| Crystal | Symmetry | Case | Method | Remark | Result |
|---|---|---|---|---|---|
| the reaction Ta(HN(CH3)2)(N(CH3)2)4N* → Ta(N(CH3)2)4N* + HN(CH3)2* on N-terminated ε-TaN(10-11) | - | - | rev-vdW-DF2 | this method puts whole depositions too far uphill | reaction energy for separately adsorbed reactants and products -2.79 eV |
| diamond cubic Si | Fd-3m | Al on Si's site next to Ga on Si's site, in its lowest form at each charge | HSE06 | the pair may not be bound | defect relaxation volume in charge state -2 at EF = E_VBM 8.5 Å³; relaxation volume of the defect with charge -2, electron chemical potential at the CBM 14.2 Å³; dE_f/dε_∥ ((001) biaxial strain, tension positive, charge state -2, EF = E_VBM) -66 meV/%; lowest slope of formation energy vs. tensile strain among defect orientations, uniaxial stress along [110], charge -2, Fermi level at the valence band maximum -31 meV/%; max. dE_f/dε over orientations (uniaxial stress ∥ [110], tensile ε > 0, q = -2, EF = E_VBM) -30 meV/% |
| a-In-Zn-O (cation ratio In:Zn = 1:3) | - | O atom (neighbours Zn at 1.97 Å (which has 4 O), Zn at 2.05 Å (4 O), In at 2.15 Å (4 O), In at 2.21 Å (6 O); 3.51 Å from the defect) at an O vacancy (charge +1; the missing O was bonded to 1 In and 3 Zn; nearest metals In at 1.9 Å, Zn at 2.0 Å, Zn at 2.1 Å, Zn at 2.3 Å and Zn at 3.4 Å) | HSE06 on r2SCAN geometries | a learned potential made the glass; it may ionize in a larger cell; this form is never the stable one in HSE06 | s-orbital spin population in the atom's PAW sphere 0.004 electrons; np↑ − np↓ within the atomic PAW sphere 0.034 electrons |
| dried amorphous SiO2 with 1.4 × 10¹⁴ free OH/cm² and strained, exposed surface Si | - | SiH4 adsorbed, 1.45 nm² of surface per supercell | transition-state theory on ωB97M-V//r2SCAN+rVV10 | not checked against measurements; one patch of a glass that a learned potential made; the slab has a lower form | Arrhenius activation energy of molecular desorption at 250 °C 0.23 eV; base-10 logarithm of the rate constant for desorption of the intact molecule in s⁻¹ at 150 °C 11.2; base-10 logarithm of the rate constant for desorption of the intact molecule in s⁻¹ at 250 °C 11.7; base-10 logarithm of the rate constant for desorption of the intact molecule in s⁻¹ at 350 °C 12.1; base-10 logarithm of the rate constant for desorption of the intact molecule in s⁻¹ at 450 °C 12.3 |
| C2H2* on Ni/Si-terminated NiSi(111) | - | - | rev-vdW-DF2 | this method missed its lab check | binding energy to the surface (negative if bound) -2.81 eV; ΔE_form (ref. CH4(g) and H2(g)) 1.69 eV |
| bare Ru(0001) | - | Cl atom (in Cl3Mo; bonded to Mo, and to Ru of the surface; Cl-Mo 2.48 Å, Cl-surface Ru 2.52 Å) of the adsorbed product of the step MoCl4* → MoCl3* + Cl* (earlier: MoCl5 dissociates at its bond to Cl), coverage 0.99 per nm² | PBEsol ΔSCF on r2SCAN+rVV10 geometries | not checked against measurements; the product may have lower forms | Cl 2p3/2 binding energy shift relative to Cl bonded to H in gas-phase HCl (work function of the adsorbate-free surface added) -3.75 eV |
| monoclinic polymorph of HfO2 (space group P21/c) | - | on a (101) polar-phase template at +2% epitaxial strain, each phase in its own minimum-energy orientation | r2SCAN+rVV10 | - | CN_eff(Hf) 6.7; average bond distance of Hf to its bonded neighbors 2.108 Å; CN_eff(O) 3.4; average bond distance of O to its bonded neighbors 2.105 Å |
| the gas-phase oxidative addition Ir(CH2CHCH2)(CO)2 + SiH2Cl2 → IrH(CH2CHCH2)(SiHCl2)(CO)2 | - | - | ωB97M-V//ωB97X-D3(BJ) | - | Eckart tunneling coefficient of the highest-lying transition state at 100 °C 1; Eckart tunneling coefficient of the highest-lying transition state at 200 °C 1; Eckart tunneling coefficient of the highest-lying transition state at 300 °C 1; Eckart tunneling coefficient of the highest-lying transition state at 400 °C 1 |
| atomic Cu adsorbed on Al-terminated θ-CuAl2(001) precovered with 21.9 Cu per nm² | - | slab area 1.46 × 10⁻¹⁴ cm² per cell | RPBE//rev-vdW-DF2 | the same calculation in rev-vdW-DF2 missed its lab check on clean surfaces; the surface itself rearranges; the layer rearranges into a lower form than its reference; the layer has a lower arrangement that the search missed; the layer is metastable | formation energy with solid elemental Cu as reference 0.38 eV; E_ads − E_ads(clean surface), positive if weaker 0.05 eV |
| elementary step SiF* → F* + Si* on C54-TiSi2(111) with Si termination | - | - | RPBE//rev-vdW-DF2 | the surface itself rearranges | activation energy from the adsorbed reactant 0.88 eV |
| SiH* + * → H* + Si* on Ir(111), with * a surface site | - | - | r2SCAN+rVV10//rev-vdW-DF2 | not checked against measurements | reaction energy for separately adsorbed reactants and products 0.02 eV |
| one In atom on free-standing monolayer 1H-MoS2 with one S vacancy in the upper face, at 4% biaxial tension | - | at the transition state for passing through | r2SCAN+rVV10 | - | energy required to deform the sheet 4.34 eV |